DFT results

When Ti<sub>3</sub>TaMn<sub>2</sub> [P4/mmm] is calculated with r2SCAN meta-GGA, the mean imaginary part of the interband dielectric function from 800 to 2500 nm is 39.
When TiRhPd<sub>2</sub> [P4/mmm] is calculated with r2SCAN meta-GGA, the mean imaginary part of the interband dielectric function from 800 to 2500 nm is 32.
When Mg<sub>3</sub>Rh<sub>3</sub>Ge [R-3m] is calculated with r2SCAN meta-GGA, the mean imaginary part of the interband dielectric function from 800 to 2500 nm is 26.
When Pt<sub>7</sub>SnSi<sub>2</sub> [I4/mmm] is calculated with r2SCAN meta-GGA, the mean imaginary part of the interband dielectric function from 800 to 2500 nm is 34.
When GdNi<sub>2</sub>B<sub>2</sub>C [I4/mmm] is calculated with r2SCAN meta-GGA, the mean imaginary part of the interband dielectric function from 800 to 2500 nm is 18.
When LaRhZnSi<sub>2</sub> [I-4m2] is calculated with r2SCAN meta-GGA, the mean imaginary part of the interband dielectric function from 800 to 2500 nm is 27.
When LaRhPO [P4/nmm] is calculated with r2SCAN meta-GGA, the mean imaginary part of the interband dielectric function from 800 to 2500 nm is 5.5.
When Sr2Ca6IrAu [Fm-3m] is calculated with r2SCAN meta-GGA, the mean imaginary part of the interband dielectric function from 800 to 2500 nm is 29.
When NiAgAu<sub>2</sub> [P4/mmm] is calculated with r2SCAN meta-GGA, the mean imaginary part of the interband dielectric function from 800 to 2500 nm is 59.
When Zr<sub>4</sub>AuInC<sub>2</sub> [P-6m2] is calculated with r2SCAN meta-GGA, the mean imaginary part of the interband dielectric function from 800 to 2500 nm is 30.
When Te [Pnnm] is calculated with r2SCAN+rVV10, the mean imaginary part of the interband dielectric function from 800 to 2500 nm is 5.7.
We ran r2SCAN meta-GGA on Pd9CuGa2 [P4/mmm] and found that its mean imaginary part of the interband dielectric function from 800 to 2500 nm is 54.
We ran r2SCAN meta-GGA on Sc<sub>6</sub>CuSb<sub>2</sub> [P-62m] and found that its mean imaginary part of the interband dielectric function from 800 to 2500 nm is 24.
When Pd<sub>8</sub>Al<sub>2</sub>Ge [C2/m] is calculated with r2SCAN meta-GGA, the mean imaginary part of the interband dielectric function from 800 to 2500 nm is 37.
When CaZn<sub>4</sub>Ge<sub>3</sub> [P4/mmm] is calculated with r2SCAN meta-GGA, the mean imaginary part of the interband dielectric function from 800 to 2500 nm is 22.
When Y8P3Te3S [R-3m] is calculated with r2SCAN+rVV10, the mean imaginary part of the interband dielectric function from 800 to 2500 nm is 16.
When Zr<sub>6</sub>PtBi<sub>2</sub> [P-62m] is calculated with r2SCAN meta-GGA, the mean imaginary part of the interband dielectric function from 800 to 2500 nm is 34.
When Ti<sub>2</sub>CrNi<sub>9</sub> [P4/mmm] is calculated with r2SCAN meta-GGA, the mean imaginary part of the interband dielectric function from 800 to 2500 nm is 41.
When Hf<sub>5</sub>In<sub>2</sub> [C2/m] is calculated with r2SCAN meta-GGA, the mean imaginary part of the interband dielectric function from 800 to 2500 nm is 37.
When CaRuIrP2 [P3221] is calculated with r2SCAN meta-GGA, the mean imaginary part of the interband dielectric function from 800 to 2500 nm is 19.
When NiRhGa<sub>2</sub> [P4/mmm] is calculated with r2SCAN meta-GGA, the mean imaginary part of the interband dielectric function from 800 to 2500 nm is 16.
We ran r2SCAN meta-GGA on Y<sub>3</sub>Pt<sub>7</sub>Au<sub>2</sub> [R-3m] and found that its mean imaginary part of the interband dielectric function from 800 to 2500 nm is 50.
When Hf3Ir2AuAl3 [P-62m] is calculated with r2SCAN meta-GGA, the mean imaginary part of the interband dielectric function from 800 to 2500 nm is 20.
When Ti3SnC [Cmcm] is calculated with r2SCAN meta-GGA, the mean imaginary part of the interband dielectric function from 800 to 2500 nm is 27.